Compound  Space group  System  Method  Longest N–X distance (X = first-shell neighbor) [Å]  Strain along the (001) plane normal [%]
TaNbN2  Imm2  +1.6% biaxial strain in the (001) plane  r²SCAN  2.261  -0.841